free-standing rutile (P42/mnm) TiO$_2$(100) slab with 8 cation layers, nothing adsorbed on either face by PBEsol on r2SCAN+rVV10 geometries (remark: not checked against measurements; these methods wrongly put other TiO2 phases below rutile) → relative energy with respect to the bulk rutile phase (P42/mnm) 172.3 meV per cation